DFT results

When the jump of one host Si atom into a neighboring Si vacancy in IrSi (Pnma) (3.62 Å jump with fractional vector -0.5, 0, 0.37) is calculated with RPBE (remark: not checked against measurements; the crystal distorts easily, so it may depend on the cell; may depend on the cell's size), the activation barrier for the jump is 2.17 eV.
We ran r2SCAN on a complex of a F atom occupying an O lattice site and an O vacancy in m-HfO₂ (charge-state-specific ground-state geometry) (remark: the pair may not be bound; not checked against measurements) and found that its lowest eigenvalue of the elastic dipole tensor in charge state +3, with the Fermi level at the VBM (positive for lattice expansion) is -5.3 eV, its intermediate principal value of the elastic dipole tensor (positive = expansive) for charge state +3, Fermi level at the VBM is 4.8 eV and its maximum principal elastic dipole, charge +3, E_F − E_VBM = 0 (positive for expansion) is 7.7 eV.
When polar orthorhombic (Pca21) HfO2 with Sc on 3.12% of the cation sites and Nb on 3.12% of the cation sites (stress-free, one quasi-random Hf30ScNbO64 cell) is calculated with LDA (remark: not checked against measurements), the K_VRH is 236 GPa and the polycrystalline shear modulus in the Hill approximation is 119 GPa.
We ran ωB97M-V//ωB97X-D3(BJ) on gaseous Ru(allyl)Cl(CO)3 (name: (allyl)tricarbonylchlororuthenium) and found that its GS spin multiplicity is 1.
When the reaction O-SiMe3* + H2O2 → O-SiMe2(OMe)* + H2O (oxidant's insertion; following O-H* + SiMe3(NMe2) → O-SiMe3* + HNMe2; the grafted Si is bonded to one O of the surface) on α-cristobalite SiO₂(101) terminated by 4.9 non-geminal single silanol groups per nm² (1.63 nm² surface cell) is calculated with r2SCAN+rVV10, the TS distance between the Si and O atoms that become bonded is 1.85 Å, the TS distance between the C and O atoms that become bonded is 2.16 Å, the TS distance between the H and O atoms that become bonded is 2.02 Å, the TS bond length of the Si–C bond that is cleaved is 2.13 Å, the R(O-O) in the transition-state geometry, bond broken is 1.81 Å and the TS bond length of the O–H bond that is cleaved is 1.00 Å.
When interstitial Co in alpha-Al2O3 (R-3c) (in its lowest form at each charge) is calculated with DD-r2SCAN (remark: the supercell may bias an open shell's anisotropy; not checked against measurements), the change in formation energy per unit tensile biaxial strain in the (001) plane for charge state +1 with the Fermi level at the valence band maximum is -91 meV/% and the ∂E_form/∂ε for [100] uniaxial loading with free lateral relaxation, tensile strain positive, charge +1, Fermi energy at the VBM is -32 meV/%.
When the reactant complex of the gas-phase protolysis Cu(acac)2 + CH3OH → Cu(CH3O)(acac) + Hacac (doublet; Hacac: acetylacetone (enol), acac: acetylacetonate) is calculated with r2SCAN-D4//ωB97X-D3(BJ) (remark: not checked against measurements), the enthalpy relative to the separated reactants at 298 K is -30.3 kJ/mol.
When the bcc tungsten (778̄)/(1̄1̄4) grain boundary (Σ3, asymmetric tilt about [11̄0]) is calculated with PBEsol+SOC + Landauer transport (remark: the same calculation in r2SCAN missed its lab check), the specific resistance (resistance × area) is 1.29 fΩ m², the mean probability of electron backscattering into the (778̄) grain for incidence from that grain is 50.1 %, the mean probability of electron backscattering into the (1̄1̄4) grain for incidence from that grain is 51.4 % and the Landauer conductance divided by cross-sectional area is 0.3943 ×10¹⁵ S/m².
We ran r2SCAN+rVV10 on the reaction HfCl4 → HfCl3* + Cl* on amorphous TiO₂ with 4.1 OH/nm² (1.46 nm² supercell) (remark: one patch of a glass that a learned potential made; other bonds change too) and found that its Hf–O bond length of the newly formed bond in the product is 2.13 Å and its Cl–Ti bond length of the newly formed bond in the product is 2.26 Å.
When W replacing Ga, plus added H, near the interface of an amorphous HfO₂ layer on amorphous InGa₃Zn₂O₈ (in the amorphous InGa₃Zn₂O₈, 1.5 Å away from interface 1) is calculated with HSE06 (remark: one site in one model; shallow levels aren't counted; includes a wider rearrangement of the stack), the lowest-formation-energy charge state across the whole amorphous InGa₃Zn₂O₈ band gap is 4 e.
We ran rev-vdW-DF2 on surface-bound Al(CH₃)I₂ on aluminum-terminated Al₃Ta(110) (remark: this method missed its lab check on binding energies) and found that its adsorption Gibbs free energy ΔG_ads(T, p) at T = 200 °C and p = 10 Pa, harmonic approximation is -0.80 eV, its adsorption Gibbs free energy ΔG_ads(T, p) at T = 300 °C and p = 10 Pa, harmonic approximation is -0.52 eV and its adsorption Gibbs free energy ΔG_ads(T, p) at T = 400 °C and p = 10 Pa, harmonic approximation is -0.25 eV.
When Nb₅Ni₄P₄ (I4/m, no. 87) (after r2SCAN structural relaxation) is calculated with PBEsol, the Sharvin conductance per unit area through the (001) plane is 0.358 ×10¹⁵ S/m², the Sharvin conductance per unit area through the (100) plane is 0.313 ×10¹⁵ S/m², the Sharvin conductance per unit area through the (110) plane is 0.318 ×10¹⁵ S/m², the Sharvin conductance per unit area through the (101) plane is 0.352 ×10¹⁵ S/m² and the Sharvin conductance per unit area through the (111) plane is 0.346 ×10¹⁵ S/m².
When WF6 adsorbed on bare amorphous InGaZnO4 (coverage 0.86 per nm², intact) is calculated with r2SCAN+rVV10 (remark: not checked against measurements; partly dissociated, with a bond stretched by over 18%; one small patch, and a learned potential made the glass; a bond of the surface opens), the E_slab+ads − E_slab − E_ads,free is -2.56 eV.
We ran PBE0-D3(BJ)//ωB97X-D3(BJ) on the gas-phase dissociative electron attachment e⁻ + Y(OMe) → Y + OCH3⁻ (remark: not checked against measurements; an atom's spin-orbit lowering may be too small) and found that its thermodynamic threshold energy at 0 K is 3.56 eV.
When an O atom (bonded to 3 Ga; 3.04 Å from the defect) at an O vacancy holding one H (charge +1; as H on metal; the missing O was bonded to 3 Ga; nearest metals Ga at 1.8 Å, Ga at 1.9 Å, Ga at 2.4 Å, Ga at 3.3 Å and Ga at 3.6 Å) in amorphous Ga₂O₃ (a-Ga₂O₃) is calculated with HSE06 on r2SCAN geometries (remark: such values missed their lab check; a learned potential made the glass), the ¹⁷O quadrupolar coupling constant C_Q is 6.36 MHz.
When the reaction Rh(C2H4)2(acac)(g) + 5/2 H2(g) → Rh(s) + 2 C2H4(g) + 2 CO(g) + 3 CH4(g) (acac: acetylacetonate) is calculated with ωB97M-V with measured sublimation enthalpies (remark: this method missed its lab check), the ΔH_rxn(298 K) is -1.26 eV.
When the GSFE-curve midpoint (u/b = 0.5, b = 1/6[112̄]) on (111) in random fcc Cu₀.₉₁₇Mg₀.₀₈₃ (no solute redistribution) is calculated with r2SCAN (remark: not checked against measurements), the gamma-surface energy (GSFE) is 151 mJ/m².
We ran LDA on r2SCAN+rVV10 geometries on a free-standing (111) film of 5 cation layers cut from polar orthorhombic (Pca21) ZrO2 (polar axis c, with 4 H2O taken up on each face per 46 Å² cell) (remark: the same calculation in r2SCAN+rVV10 missed its lab check; includes the effect of the field from its faces' net charge) and found that its energy of adsorption on the initially bare film, per H₂O (negative when energetically favoured) is -1.521 eV.
When dissociative electron ionisation of isolated RuI₂(CO)₄ (products: RuI₂(CO)₃, CO⁺, 2 e⁻) is calculated with r2SCAN-D4//ωB97X-D3(BJ) (remark: not checked against measurements), the thermodynamic threshold energy at 0 K is 15.23 eV.
When an adlayer of NH2 on Si-terminated ZrSi2(021) (axes c < a < b) (0.92 nm² cell) is calculated with rev-vdW-DF2 (remark: the surface itself rearranges), the eΦ at an adsorbate coverage of 8.7 per nm² is 2.49 eV, the adsorbate Bader charge, averaged over the adlayer, at 8.7 adsorbates/nm² is -0.77 e, the eΦ at an adsorbate coverage of 10.9 per nm² is 2.59 eV, the adsorbate Bader charge, averaged over the adlayer, at 10.9 adsorbates/nm² is -0.77 e, the eΦ at an adsorbate coverage of 13.1 per nm² is 2.33 eV and the adsorbate Bader charge, averaged over the adlayer, at 13.1 adsorbates/nm² is -0.78 e.
When Ge–H cleavage of GeH(GeH₃)₂-H by HF₂⁻ (germanium cluster model, aqueous) (direct mechanism with no adduct intermediate, 3 additional explicit waters, etchant concentration 1 mol/L) is calculated with r2SCAN-D4/SMD//B3LYP-D4 (remark: this method missed its lab check; ωB97M-V's barriers for Ge and SiGe are far above those from measured etch rates), the ΔG‡(25 °C, largest rise from reactants or any earlier minimum) is 121.2 kJ/mol and the log10 of the pseudo-first-order Eyring rate constant per bond in s⁻¹ at 25 °C and 1 mol/L etchant is -8.4.
When the gas-phase reaction Ga(OiPr) → Ga + OiPr is calculated with CCSD(T)//PBE0-D3(BJ) (remark: not checked against measurements), the BDE at 298 K is 407.3 kJ/mol.
When a complex of a B atom occupying a Si lattice site and a C atom occupying a N lattice site in β-N₄Si₃ (P6₃/m, no. 176) (charge +1, spin 1/2, on the N site with 3 Si at a mean 1.73 Å, about C1 symmetry, nucleus: C with 1 N at 1.54 Å and 2 Si at 1.88 Å, part of the defect and with the most spin) is calculated with HSE06, the principal ¹³C hyperfine coupling constant of smallest magnitude is 66.7 MHz, the intermediate-magnitude principal value of the ¹³C hyperfine tensor is 69.8 MHz, the largest-magnitude principal value of the ¹³C hyperfine tensor is 282 MHz and the core spin-polarisation contribution to the ¹³C Fermi contact term is -81.9 MHz.
We ran HSE06 on r2SCAN geometries on an O atom (neighbours Ga at 1.86 Å (which has 3 O), Ga at 1.88 Å (4 O), Ga at 1.89 Å (4 O); 5.42 Å from the defect) at an O vacancy holding one H (charge 0; as H on metal; the missing O was bonded to 2 Ga and 1 Zn; nearest metals Ga at 1.9 Å, Ga at 2.0 Å, Zn at 2.1 Å, Ga at 2.6 Å and Zn at 3.1 Å) in a-Ga-Zn-O (cation ratio Ga:Zn = 2:1) (remark: not checked against measurements; a learned potential made the glass; this form is never the stable one in HSE06) and found that its A_iso(¹⁷O) is -64.1 MHz, its oxygen-17 principal hyperfine parameter A of smallest magnitude is -55.5 MHz, its intermediate-magnitude ¹⁷O A-tensor principal component is -55.6 MHz and its ¹⁷O hyperfine principal value (largest in magnitude) is -81.4 MHz.